First-principles data

K$_3$BrF$_2$ (Immm) / r²SCAN+rVV10 shifted to the HSE06 gap / refractive index at long wavelengths 1.50 / electronic permittivity 2.25 / refractive index at 589 nm 1.51 / birefringence at long wavelengths 0.009 / birefringence at 589 nm 0.010 / Abbe number 51
Ba$_2$AlAsSe$_5$ (Pnma) / r²SCAN+rVV10 shifted to the HSE06 gap / refractive index at long wavelengths 2.44 / electronic permittivity 5.98 / refractive index at 589 nm 2.62 / birefringence at long wavelengths 0.063 / birefringence at 589 nm 0.091 / Abbe number 10
rhombohedral Ba3LuCrS6 (R-3c, No. 167) / r²SCAN+rVV10 shifted to the HSE06 gap / refractive index at long wavelengths 2.40 / electronic permittivity 5.74 / refractive index at 589 nm 2.55 / birefringence at long wavelengths 0.126 / birefringence at 589 nm 0.181 / Abbe number 10
GeTeSe (P1) / r²SCAN+rVV10 shifted to the HSE06 gap / refractive index at long wavelengths 3.19 / electronic permittivity 10.2 / refractive index at 589 nm 3.56 / birefringence at long wavelengths 0.263 / birefringence at 589 nm 0.730 / onset of direct absorption at 1 per μm 1.00 eV
Na6VBr6Cl2 (Fm-3m) / r²SCAN+U+rVV10 shifted to the HSE06 gap / refractive index at long wavelengths 1.68 / electronic permittivity 2.83 / refractive index at 589 nm 1.71 / Abbe number 41 / onset of direct absorption at 1 per μm 5.67 eV / theoretical onset above band gap 1.39 eV
Mg$_3$MoN$_4$ (C2/m) / r²SCAN shifted to the HSE06 gap / refractive index at long wavelengths 2.39 / electronic permittivity 5.72 / refractive index at 589 nm 2.52 / birefringence at long wavelengths 0.048 / birefringence at 589 nm 0.068 / Abbe number 13
C$_{12}$H$_{24}$Cl$_2$CuN$_4$O$_{18}$Sr$_2$ (P$\bar{1}$) / r²SCAN+rVV10 shifted to the HSE06 gap / refractive index at long wavelengths 1.63 / electronic permittivity 2.67 / refractive index at 589 nm 1.66 / birefringence at long wavelengths 0.180 / birefringence at 589 nm 0.195 / Abbe number 35
KPaN$_2$ (R$\bar{3}$m) / r²SCAN shifted to the HSE06 gap + SOC / refractive index at long wavelengths 2.35 / electronic permittivity 5.53 / refractive index at 589 nm 2.47 / birefringence at long wavelengths 0.369 / birefringence at 589 nm 0.442 / Abbe number 14
Mn$_2$Ti$_3$V(PO$_4$)$_6$ (P1) / r²SCAN+U shifted to the HSE06 gap / refractive index at long wavelengths 1.85 / electronic permittivity 3.42 / refractive index at 589 nm 1.75 / birefringence at long wavelengths 0.153 / birefringence at 589 nm 0.164 / onset of direct absorption at 1 per μm 1.65 eV
C13H12N4O2S2 (P-1) / r²SCAN+rVV10 shifted to the HSE06 gap / refractive index at long wavelengths 1.85 / electronic permittivity 3.40 / refractive index at 589 nm 1.90 / birefringence at long wavelengths 0.296 / birefringence at 589 nm 0.340 / Abbe number 21
Ba$_3$WO$_6$ (P$\bar{1}$) / r²SCAN shifted to the HSE06 gap / refractive index at long wavelengths 2.01 / electronic permittivity 4.05 / refractive index at 589 nm 2.06 / birefringence at long wavelengths 0.020 / birefringence at 589 nm 0.021 / Abbe number 27
C$_{10}$H$_{22}$N$_4$S$_2$ (P2$_1$/c) / r²SCAN+rVV10 shifted to the HSE06 gap / refractive index at long wavelengths 1.67 / electronic permittivity 2.79 / refractive index at 589 nm 1.70 / birefringence at long wavelengths 0.170 / birefringence at 589 nm 0.189 / Abbe number 35
Cs$_2$TeAt$_6$ (Fm$\bar{3}$m) / r²SCAN+rVV10 shifted to the HSE06 gap / refractive index at long wavelengths 2.88 / electronic permittivity 8.32 / refractive index at 589 nm 3.65 / onset of direct absorption at 1 per μm 1.49 eV / theoretical onset above band gap 0.35 eV / onset of direct absorption at 10 per μm 1.67 eV
Ca$_6$N$_3$HI$_2$ (P$\bar{3}$m1) / r²SCAN shifted to the HSE06 gap / refractive index at long wavelengths 2.22 / electronic permittivity 4.91 / refractive index at 589 nm 2.34 / birefringence at long wavelengths 0.064 / birefringence at 589 nm 0.086 / Abbe number 13
CsSr2TaO5 (Immm) / r²SCAN shifted to the HSE06 gap / refractive index at long wavelengths 1.92 / electronic permittivity 3.71 / refractive index at 589 nm 1.96 / birefringence at long wavelengths 0.068 / birefringence at 589 nm 0.073 / Abbe number 35
Y2VO5 (C2/c) / r²SCAN+U shifted to the HSE06 gap / refractive index at long wavelengths 1.93 / electronic permittivity 3.71 / refractive index at 589 nm 1.97 / birefringence at long wavelengths 0.074 / birefringence at 589 nm 0.078 / Abbe number 29